Simulation summary

Bi1 Sb1 Sn1 Te4 in I-4m2, #119 / rSCAN (remark: doubtful: it includes the strain energy of another functional's geometry) / ΔH_f: -0.10 eV/atom